According to PBEsol on HSE06 geometries, the manganese-zinc pair (MnGa–ZnGa) in α-GaN (charge 0, spin 3/2, about Cs symmetry, nucleus: Ga with 4 N at 1.91 to 2.00 Å, 3.2 Å from the atom with the most spin, mean of 2 alike) has a nuclear quadrupole coupling constant (NQCC) of gallium-69 of 16.0 MHz and a ∫(ρ↑ − ρ↓) dV over the atom's Voronoi cell of 0.013 electrons. According to r2SCAN + T-matrix, substitutional yttrium (YC) in C in Fd-3m, no. 227 (neutral charge state with 1 unpaired electron) (remark: not checked against measurements; leaves out scattering by the defect's spin or reorientation; rough, as a distortion around the defect is nearly unstable) has a lowest resonance frequency in phonon scattering from the phase shifts, including broad resonances of 2.1 THz. At the RPBE//r2SCAN+rVV10 level, the reaction Ga(CH3)3(g) → Ga(CH3)2* + CH3* (dissociative adsorption) at two atoms of one trimer (bare As and bare As) on clean (111)B surface of InAs with 2×2 reconstruction (1.92 nm² surface cell) (remark: not checked against measurements; other bonds change too) shows a reaction energy relative to the separated reactants of 1.13 eV. According to r2SCAN, an O atom (bonded to 1 In and 3 Zn; 3.12 Å from the defect) at an O vacancy with one H 4.2 Å away (charge -1; as H on metal; the missing O was bonded to 1 Ga and 3 Zn; the metals nearest to the vacant site are Zn at 1.4 Å, Zn at 1.4 Å, Zn at 1.6 Å, Zn at 3.4 Å and Zn at 3.4 Å) in amorphous In-Ga-Zn oxide (In:Ga:Zn = 1:3:6) (remark: such values missed their lab check; a learned potential made the glass; metals trap two of the electrons, and in HSE06 such forms are almost never as stable as charge +1) has a ¹⁷O QCC (C_Q) of 2.28 MHz and a quadrupolar asymmetry of 0.42. According to HSE06 ΔSCF, an O atom (bonded to 3 Zr at 2.05 to 2.11 Å; 2.3 Å from the defect's centre; 1.6 Å into the amorphous ZrO2 from the interface) at an O vacancy (charge -1; spin moment 1 μB; 1.9 Å into the amorphous ZrO2 from the interface) in a stack of ZrO$_2$ on Al$_2$O$_3$ (both amorphous) (remark: atoms' shifts narrowly missed their lab check; one small model of the interface; the mean of any spin-split line) has a ΔE$_B$(O 1s) relative to the same atom in the defect-free system of -0.35 eV. According to rev-vdW-DF2, the band of the O-H stretch of weakly hydrogen-bonded OH bonded to two Hf (the higher in wavenumber of 2 such; one mode per cell) at the reacting site before the step O-HfCl3* + H2O → O-HfCl2(OH)* + HCl (earlier: HfCl4 binds at O-H and loses Cl as HCl) on a-HfO$_2$ (6.7 OH/nm²) (cell area 1.2 nm²) (remark: not checked against measurements; one small patch, and a learned potential made the glass) has a surface-normal component of the infrared intensity per cell of 1.5 km/mol. At the r2SCAN level, gallium on the vanadium site ($\mathrm{Ga_{V}}$) in N1 V1 in P-6m2, no. 187 (element-rich limits at μ$_i$ = μ$_i$(pure element) or where a vacancy formation energy reaches zero, other compounds neglected) (remark: not checked against measurements) shows a solution energy of Ga under V-rich conditions, relative to bulk Ga of 4.87 eV and a solution energy of Ga under N-rich conditions, relative to bulk Ga of 2.16 eV. According to optB86b-vdW on r2SCAN geometries, vacancy-assisted palladium migration in Si2 Zr1 in Cmcm, no. 63 (on Si's site, paired with a Si vacancy, axes c < a < b) (remark: the same calculation in r2SCAN missed its lab check) has an activation energy for diffusion with a frozen-in vacancy concentration of 1.57 eV. According to PBEsol on rescaled r2SCAN geometries, a freestanding 1.26 nm (100) film of Al1 Cu3 in Pmmn, no. 59 (setting with b longer than a, 6-atomic-layer film) (remark: not checked against measurements) has an energy per atom relative to the bulk crystal at 0 K of 0.184 eV atom⁻¹ and an excess energy per unit nominal surface area at 0 K of 1.54 J/m2. At the HSEsol level, the magnesium-tin pair (MgGa–SnGa) in β-Ga$_2$O$_3$ in C2/m, no. 12 (lowest formation energy configuration for each q) (remark: the supercell may bias an open shell's anisotropy; not checked against measurements) shows a lowest principal value of the force dipole tensor at defect charge q = +1, Fermi level at the top of the valence band (positive when it dilates the crystal) of 8.7 eV, a second-largest principal value of the elastic dipole tensor P$_{ij}$ at q = +1 with the Fermi level at the valence band edge (positive sign for expansion) of 12.4 eV and a largest elastic dipole eigenvalue at charge +1, Fermi energy at the valence-band maximum (positive if the lattice expands) of 14.0 eV. According to HSE06//r2SCAN+rVV10, the reaction NH2(surface) + 1/2 Br2(g) → Br(surface) + 1/2 N2(g) + H2(g) on AlN(10-10), with one NH2 on each top Al and one H on each top N, after replacing 6.5 NH2 per nm² by Br (0.93 nm² cell) (remark: not checked against measurements) has a mean ΔE$_{rxn}$ from zero up to this coverage of -0.03 eV. According to HSE06-D3(BJ)//r2SCAN+rVV10 with a CCSD(T) cluster correction, the etch step (*Si)2SiI2 + I(g) → (*Si)SiI3 + *Si• (I• breaking the Si-Si back bond; once the site has reacted with 1 HI) on Si(100)-(2×1), with one H on each dimer atom (1.18 nm² cell) (remark: not checked against measurements; without the halogen atom's spin-orbit coupling) has a ΔE$_{ads}$ before reaction (negative if bound) of -0.42 eV. According to ωB97M-V/SMD//B3LYP-D4, the splitting of the silicon model compound SiH(SiH$_3$)$_2$-SiH$_3$ at the Si-Si bond by HF in water (2 additional explicit water molecules, 1 M etchant, associative pathway, not the lowest path found) (remark: this method missed its lab check) has a Gibbs energy of activation at 25 °C taken as the largest increase from the reactants or any preceding minimum of 135.6 kJ/mol. At the HSE06 on r2SCAN geometries level, an In atom (bonded to 5 O; 3.22 Å from the defect) at an O vacancy (charge +2; the missing O was bonded to 4 In; nearest metals In at 2.3 Å, In at 2.5 Å, In at 2.6 Å, In at 2.9 Å and In at 3.2 Å) in amorphous indium gallium zinc oxide with an atomic ratio of In:Ga:Zn = 3:2:1 (remark: such values missed their lab check, which had only other elements; a learned potential made the glass) shows a ¹¹⁵In nuclear quadrupole coupling constant (C_Q) of 122 MHz. At the optB88-vdW on rev-vdW-DF2 geometries level, an ordered monolayer of the carboxylic acid C8H8O2 (R-COOH → RCOO* + ½ H2, R = benzyl) on bare Ag(111) substrate (areal density 4.63 nm⁻², 2-molecule supercell) (remark: this kind of calculation missed its lab check; such changes were mostly too negative; noisy by about 0.05 eV) shows a coating-induced work function change of -0.16 eV. At the r2SCAN level, Mn on C's site in W2C in P-31m (the lowest of the inequivalent sites) shows a net Bader charge of manganese of -0.23 e, a magnetic moment on the Mn atom of 0 Bohr magnetons, a relaxation volume of 8.7 Å3 and a d$_{min}$(Mn-W) of 2.21 Å. At the LAK on r2SCAN geometries level, an In atom (bonded to 5 O at 2.06 to 2.29 Å) in amorphous indium gallium zinc oxide with an atomic ratio of In:Ga:Zn = 3:1:1 (sample 6, generated by quenching, no defect introduced) (remark: such values missed their lab check, which had only other elements; a learned potential made the glass) shows a ¹¹⁵In nuclear quadrupole coupling constant (C_Q) of 160 MHz. According to HSE06 on r2SCAN geometries, heavily tantalum-doped β-Ga$_2$O$_3$ (C2/m) with dopants occupying 4.17% of the gallium sites (1.6×10²¹ atoms/cm³) (periodic neutral impurity centers of C$_{1h}$ symmetry, 6 O in the first coordination shell, pristine r2SCAN lattice vectors, non-SOC calculation) (remark: not checked against measurements) has a v$_{doped}$/v$_{undoped}$ (band velocity at the Fermi surface, supercell folding corrected) of 1, a retained spectral weight (unfolded band, Fermi surface) of 96 %, a proportion of the band's wavefunction weight on Ta sites at E = E$_F$ of 1.5 % and a projected weight of the undoped band on the atom to be replaced, at the Fermi surface of 2.1 %. According to r2SCAN ΔSCF on r2SCAN+rVV10 geometries, a C atom (in a molecule with no bond to the surface; bonded to 2 H, N and C; one of 3 alike) of intact adsorbed NEt3 on adsorbate-free Cu(111) (coverage 1.14 × 10¹⁴ cm⁻²) (remark: not checked against measurements; a charge-transfer final state, so the main line may lie higher) has a core-level C 1s binding-energy shift (relative to C bonded to 2 H, N and C in gaseous NEt3, after adding the adsorbate-free surface's work function) of -0.86 eV and a final-state (screening) part of the C 1s shift (relative to C bonded to 2 H, N and C in gaseous NEt3, after adding the adsorbate-free surface's work function) of -2.37 eV. At the transition-state theory with Eckart tunneling on PW6B95-D3(BJ)//ωB97X-D3(BJ) level, the homogeneous gas reaction in which BBr(CH$_3$)$_2$ and Al(CH$_3$)$_3$ swap ligands to yield B(CH$_3$)$_3$ and Al(CH$_3$)$_2$Br (remark: not checked against measurements; overstated, as the saddle lies below the reactants) shows a log₁₀[k$_∞$(100 °C)/(cm³ molec⁻¹ s⁻¹)] of -12.9, a log₁₀[k$_∞$(200 °C)/(cm³ molec⁻¹ s⁻¹)] of -13.4, a log₁₀[k$_∞$(300 °C)/(cm³ molec⁻¹ s⁻¹)] of -13.6 and a log₁₀[k$_∞$(400 °C)/(cm³ molec⁻¹ s⁻¹)] of -13.8. According to rev-vdW-DF2, an ordered monolayer of the thiol C6H6S (R-SH → RS* + H*, R = phenyl, H* on a surface anion) on bare α-Al$_2$O$_3$(1-102) slab (areal density 2.74 nm⁻², 2-molecule supercell) (remark: this kind of calculation missed its lab check; such tilts were far too large) has a mean tilt angle θ of the tails relative to the surface normal of 72.5 deg. According to ωB97M-V/SMD//B3LYP-D4, the transition state in the aqueous cleavage of the Si-H bond of SiH-H on an edge of a ten-atom cage cut from silicon and capped with H, as on a (100) face (a cluster model of silicon) by acid hydrolysis with H3O⁺ (3 further explicit waters, etchant at 1 mol/L, direct path with no adduct; at this point: Si-O forms, Si-H breaks and 2 H transfers) has a WBI(Si–H_leaving) of 0.38, an IAO charge on the central Si atom of 0.48 e, a net atomic charge of the leaving H from IAO population analysis of -0.22 e and a forming-bond Si–O Wiberg index of 0.34. At the r2SCAN+rVV10 level, a C atom (bonded to 3 H and Si; C-Si 1.88 Å; one of 2 alike) of intact adsorbed SiMe3(NMe2) on (111)-oriented bixbyite In$_2$O$_3$ with a bare surface (coverage 0.56 × 10¹⁴ cm⁻²) shows a bonded C–H distance of 1.09 Å and a perpendicular height above the outermost heavy atom of the adsorbate-free substrate of 4.0 Å. According to r2SCAN+rVV10, cation-substituted wurtzite AlN with 12.5 Mg and 12.5 Zr atoms per 100 cation sites and the dopants filling whole columns normal to the basal plane (mechanically free, Al$_{36}$Mg$_6$Zr$_6$N$_{48}$ cell, homogeneous polarity inversion along the layered hexagonal pathway) has a mean displacement of the anion sublattice relative to the cation sublattice of 1.087 Å and a Z* of an anion averaged over its travel of -2.95 e.